compound, space group, system, method, k_stretch(Sb–O) for the 6th nearest O [eV/Å²], k_stretch(Sb–O) for the 7th nearest O [eV/Å²]
monoclinic ZrO2, P21/c, "Sb on Zr's site, charge +1", HSE, 2.6, -3.4